Computed values

## Co1 Cu1 Sn8 (C222, #21), in the unit cell of CuPtSn8
optPBE-vdW results
electronic DOS in a window of about ±0.2 eV centered on the Fermi energy: 0.474 states/eV per atom

## As2 B2 Ga1 Sb1 (Imm2, #44)
r2SCAN+rVV10 results
electronic DOS in a window of about ±0.2 eV centered on the Fermi energy: 0.073 states/eV per atom

## Ca4CuZn (P4/mmm), on the lattice of Ca4AuZn
DFT (PBEsol) results
electronic DOS in a window of about ±0.2 eV centered on the Fermi energy: 0.957 states/eV per atom
intraband plasma frequency ω_p (isotropic average): 4.181 eV
ω_p (basal plane): 4.116 eV
Drude ħω_p (c-axis component): 4.309 eV
direction-averaged resistivity scaling figure of merit (ρ_0λ): 14.73 10⁻¹⁶ Ω m²
(ρλ)_ab: 14.61 10⁻¹⁶ Ω m²

## B1 In2 N1 P2 (Cm, #8)
DFT (PBEsol) results
electronic DOS in a window of about ±0.2 eV centered on the Fermi energy: 0.064 states/eV per atom
G_H: 52.02 GPa
VRH-averaged elastic modulus E: 134.0 GPa
Voigt-Reuss-Hill Poisson ratio ν_VRH: 0.288
longitudinal wave speed c_L in a polycrystal: 5.783 km/s
shear sound speed (polycrystalline): 3.158 km/s